[r2SCAN+D3(BJ)] B1 SrSe, (001)-plane biaxial strain: -3.6%: strain energy = 37.20 meV per atom, average in-plane stress (σxx + σyy)/2 (tensile > 0) = -5.652 GPa
[DD-r2SCANH] orthorhombic BaSi2: computed bandgap = 1.41 eV; vs measured: band gap = 1.3 eV (orthorhombic, BaSi2 type, 300 K, indirect; one of two listed values)
[r²SCAN] IrPt2Zn (space group P4/mmm): resistivity ρ at 300 K = 12.5 uOhm cm
[PET-MAD-S 1.6 (machine-learned potential)] TiSnSe4 (space group P222_1) (remark: without LO-TO splitting): ω_max(Γ) = 348 cm-1
[GGA-PBEsol] BaAg2Te2 (space group P-3m1): mean atomic volume = 29.7 Å3/atom
[DFT-LDA] TiCrC2 (space group R3m): enthalpy of formation = -0.46 eV/atom
[GGA-PBEsol] Hg2SnSiSb4 (space group I-4): mean atomic volume = 32.0 Å3/atom
[r2SCAN+D3(BJ)] Bi7SbO12 (space group P1): electron effective mass m* = 0.58 m_e